Calculated properties

Formula	System	Theory	Remark	Result
bare GaN(10-10)	B atom (in B2H6; bonded to 4 H) of reacted B2H6 (rearranged), coverage 1.01 per nm²	r²SCAN+rVV10	other products may be lower	minimum B–H bond length 1.19 Å; largest bonded B–H distance 1.28 Å; perpendicular height above the outermost heavy atom of the adsorbate-free substrate 2.3 Å
uncovered (111) face of aluminum	B atom (in B2H5; bonded to 3 H and B, and to Al of the surface) of the adsorbed product of the step B2H6 → H* + B2H5* (B2H6 dissociates at its B-H bond), at a coverage of 0.91/nm²	r²SCAN+rVV10	the product may have lower forms	minimum B–H bond length 1.19 Å; largest bonded B–H distance 1.32 Å; d_B-B 1.76 Å; interatomic distance of the B-Al bond (adsorbate to substrate) 2.17 Å; perpendicular height above the outermost heavy atom of the adsorbate-free substrate 2.5 Å